When monoclinic Ba-Zn-Al-Ga compound BaZn2Al2Ga3 in Cm is calculated with SOGGA11 (remark: doubtful: it includes the strain energy of another functional's geometry), the E_f is -0.22 eV per atom.